First-principles data

Compound & Symmetry & Theory & Energy difference ΔE with respect to the I-42d phase [meV atom⁻¹] \\
\hline
silver aluminium sulfide & P3m1 & SOGGA & -0.19 \\